According to DFT-r2SCAN, the (100) surface of Sr3Au4Sn4 [Immm] (ending in Sr3Au4Sn4 over Sr3Au4Sn4) has a tensile surface stress averaged over directions of 0.8 N/m.
According to DFT-r2SCAN, a (010) slab of Ca<sub>2</sub>ZnSi<sub>3</sub> [No. 69] (terminated by half a layer of Ca over ZnSi<sub>3</sub>) has a tensile surface stress averaged over directions of 0.4 N/m.
At the r2SCAN+rVV10 level, the (110) surface of Nd3Au3Bi4 [I-43d] (ending in half a plane of Bi over NdAu) (remark: 4f levels left out) shows a tensile surface stress averaged over directions of 1.3 N/m.
According to r2SCAN+rVV10, a (001) slab of NaEu(C<sub>2</sub>O<sub>4</sub>)(SO<sub>3</sub>)·3H<sub>2</sub>O [No. 2] (terminated by C over OH) has a tensile surface stress averaged over directions of -0.4 N/m.